Computed values

formula	symmetry	system	theory	shortest S–C bond length, q = -2 [angstrom]	off-centre displacement of the S atom at charge -2 [angstrom]	shortest S–C bond length, q = -3 [angstrom]	off-centre displacement of the S atom at charge -3 [angstrom]
orthorhombic silicon carbodiimide nitride (Si<sub>2</sub>CN<sub>4</sub>)	Aea2, no. 41	sulfur substituting for nitrogen (SN), on the 8b site with 1 C neighbours at a mean 1.21 Å	DD-RSH-CAM	1.80	0.38	1.80	0.38